DFT results

Mg4CuGa intermetallic in I422, biaxial ε∥ = +1.6%, (110) plane; DFT-PBEsol; density of states within about 0.2 eV of the Fermi level 0.362 states/eV per atom; mean in-plane stress, positive in tension 1.625 GPa